DFT results

According to r2SCAN+rVV10, Cs3ReCl8 [P63mc, No. 186] has a heat of formation of -1.62 eV/atom.
At the r2SCAN meta-GGA level, KMo3Se3 [P63/m, No. 176] shows a wavelength of the reflectance dip of 400 nm and a dip reflectance of 39 %.
According to r2SCAN+U, BaW4O12 [Im-3m, No. 229] has a plasma energy ħω_p of 4.13 eV, an rms Fermi velocity ⟨v_F²⟩^(1/2) of 7.26 ×10⁵ m/s, a bulk resistivity × electron mean free path of 21.0 ×10⁻¹⁶ Ω m² and a current spin polarization of 11 %.
At the r2SCAN meta-GGA level, TiPdZn [I4mm, No. 107] shows a titanium 3d density of states at the Fermi energy per eV per titanium atom of 1.07, a palladium 4d density of states at the Fermi energy per eV per palladium atom of 0.098 and a zinc 3d density of states at the Fermi energy per eV per zinc atom of 0.014.
At the r2SCAN meta-GGA level, Ca4Ni2Zn3 [C2/m, No. 12] shows a R(450 nm) of 54 %, a R(550 nm) of 53 %, a R(633 nm) of 60 % and a R(650 nm) of 61 %.
At the r2SCAN meta-GGA level, SrZnTeO5 [C2/c] shows an E_above_hull of 5 meV/atom, a cohesive energy of the solid of 4.37 eV/atom, a volumetric mass density of 5.52 g/cm^3 and a DFT+SOC formation energy of -1.893 eV/atom.
At the r2SCAN meta-GGA level, Ta4Nb3Mo [P4/mmm, No. 123] shows a N(EF) of 1.20 per eV per atom.
At the r2SCAN+rVV10 level, VMo3Se8 [P-6m2, No. 187] shows a fractional change in magnetic moment per fractional change in volume of 0.60 and a bulk modulus B of 34.7 GPa.
According to r2SCAN meta-GGA, Pr4O4S3 [Amm2, No. 38] (remark: 4f levels left out) has an E_above_hull of 15 meV/atom and a volumetric mass density of 5.59 g/cm^3.
According to r2SCAN+U, AgCu2IrCl8 [P-1] has a maximum integrated spin magnetization within an atomic sphere of 0.22 μ_B.
According to r2SCAN meta-GGA, Fe2Ni5Ga [Fmmm, No. 69] has a N(EF) of 0.61 per eV per atom.
According to r2SCAN meta-GGA, Rb2C3O3N3H [Cmcm, No. 63] has an E_above_hull of 0.0 meV/atom, a cohesive energy of the solid of 5.15 eV/atom and a volumetric mass density of 3.01 g/cm^3.
At the HSE06 hybrid DFT level, C12H18N4O [P-1] shows a calculated lowest direct bandgap of 5.83 eV and a calculated Eg^SOC of 5.78 eV.
At the r2SCAN meta-GGA level, Ti3NbSn2N2 [P3m1] shows a principal component of the electric field gradient at the niobium site of 1.71 ×10²¹ V/m², a Nb-site field-gradient asymmetry parameter of 0.00, a magnitude of e²qQ/h at the Nb site of 13.2 MHz and a highest zero-field quadrupole resonance frequency of the Nb nuclei of 2.20 MHz.
At the r2SCAN meta-GGA level, EuDy2S4 [Pnma, No. 62] (remark: 4f levels left out) shows a calculated band gap Eg of 0.18 eV.
According to r2SCAN+rVV10, Y6NiTe5 [C2/m, No. 12] has a shortest Y–Ni bond length of 2.67 angstrom and a shortest Y–Te bond length of 3.08 angstrom.